First-principles data

HSE06 predicts that Ca2GaNbO6 [I4/m] has a theoretical smallest direct gap of 5.346 eV.
HSE06 gives AgCuZn2 [I4/mmm] a theoretical band gap of 0.0 eV.
HSE06 gives Pb3SeTe2 [Immm, orthorhombic] a lowest optical phonon at the zone centre (negative if imaginary) of -48.92 cm⁻¹.
r²SCAN+rVV10 predicts that Ga2Te3 [R-3m] has a density of 6.527 g/cm³, a mean distance to the nearest neighbour of 2.774 Å, a lattice constant a of 4.052 Å, a lattice constant c of 28.03 Å and a mean distance from the Ga site to its 6 nearest neighbours of 2.851 Å. Measurements on Ga2Te3 (sphalerite, F-43m) find a density of 5.75 g/cm³.